crystal & symmetry & case & method & remark & result \\
\hline
F₁₀HPPb₂ & P1̄ & - & r2SCAN+rVV10 & - & magnetic moment 0.0 μ_B/atom \\
PSTh & P4/nmm & - & r²SCAN & - & magnetic moment 0.0 μ_B/atom \\
CaCu₂S₂ & P3̄m1 & - & r²SCAN & - & high-frequency dielectric constant ε∞ (r2SCAN) 7.40 \\
B₂NiW₂ & Immm & (010) surface plane, no spin & r²SCAN & - & vacuum work function 5.1 eV \\
SnO, doped with 10^18.3 cm⁻³ Tl, grown at 550 °C with anion share 1 & - & - & r2SCAN & an upper limit & compensating charge density (log10 of the value in cm⁻³) 12 \\
CN₇Ti₅ & Pmmm & temperature: 1600 & PET-OMat, by heating in classical dynamics & - & first structural phase transition temperature (change in average-structure symmetry, MD with a universal MLIP) 250 K \\
KPbPd & Pnma & (101) surface plane & r²SCAN & - & γ_surf 0.3 J/m^2 \\
CLiSc & P4/nmm & (001) surface plane & r²SCAN & - & γ_surf 0.7 J/m^2 \\